Calculated properties

formula & symmetry & system & theory & density of states within about 0.2 eV of the Fermi level [states/eV per atom] \\
\hline
(010)-oriented orthorhombic Hf2TiN surface & Immm & 8.1 Å thick film & DFT (r2SCAN) & 0.678 \\
ScHf5C6 & C2/m & (010) surface, 4.9 Å film & EV93 & 0.504 \\
Ti4PtZn & - & slab model of the (101) surface, ≈9 Å thick, Ti → Hf substitution at the outermost Ti sites & DFT (PBEsol) & 0.912 \\
(101)-oriented tetragonal Nb5Te4 surface & I4/m & 10.3 Å thick film & SOGGA & 0.597 \\